SiSn (Cm, #8), Bi on the Si site (site 3 of 5), substituted fraction x = 1/15 / DFT (PBEsol) / lattice constant a: 7.398 angstrom / cell parameter along the b axis: 4.271 angstrom / unit-cell parameter c: 17.64 angstrom / ⟨dNN⟩ (dopant site, 4-fold coordination): 2.839 angstrom / atomic volume change ΔΩ/Ω0: 2.613 %
IrTiO4 (Cmmm, #65), (100)-oriented surface, 9.6 Å slab / r2SCAN meta-GGA / mean density of states in a window of roughly ±0.2 eV centred on EF: 0.529 states/eV per atom
Heusler Ni2MnGe, (110)-oriented surface, 4.0 Å slab / MACE-MPA-0 (machine-learned potential) / γ_surf: 1.29 J/m^2
germanium (P43212, #96), (001)-oriented surface, d_slab = 5.3 Å, hydrogen termination / DFT (PBEsol) / ionization potential (IP): 5.21 eV
TaAsP (C2/m), (010) surface, 6.7 Å film / r2SCAN meta-GGA / nearest-neighbor distance averaged over all atoms: 2.424 angstrom / extent of the slab's atomic coordinates along the surface normal: 5.089 angstrom / minimum distance between any two atoms: 2.184 angstrom
TiPtSi (Pnma), neutral Pt-on-Ti antisite, 24-atom cell / DFT (PBEsol) / theoretical gap between the highest occupied and lowest unoccupied levels: 0.000 eV
indium (Im-3m, #229), (111)-oriented surface, 9.7 Å slab / DFT (PBEsol) / γ_surf: 0.43 J/m^2 [experiment: In (I4/mmm): mean surface energy 0.63 J/m² (generally measured just below melting point)]
vanadium tetrafluoride, O on the F site (1-fold site) in a sheet, O doping level: 12.5% / PW91 / ionization potential (IP): 7.64 eV